Calculated properties

Formula  System  Functional  Result
[Ge(C2H3O2)(OH)3(H2O)] (solvent: water)  trigonal bipyramidal, singlet, ligand bound by 1 carboxyl O; ligand, in any protonation state: acetate  ωB97M-V/SMD//B3LYP-D4 with no outer waters  IAO partial charge of Ge 1.74 e; intrinsic atomic orbital charge on the acetate ligand -0.54 e; average OH ligand charge (IAO) -0.47 e; sum of IAO atomic charges over the coordinated water molecule 0.22 e; highest IAO charge on any H atom 0.447 e
aqueous [Ge(OH)2(H2O)]  trigonal pyramidal, singlet  ωB97M-V/SMD//B3LYP-D4 with no outer waters  IAO partial charge of Ge 0.88 e; average OH ligand charge (IAO) -0.52 e; sum of IAO atomic charges over the coordinated water molecule 0.17 e; highest IAO charge on any H atom 0.432 e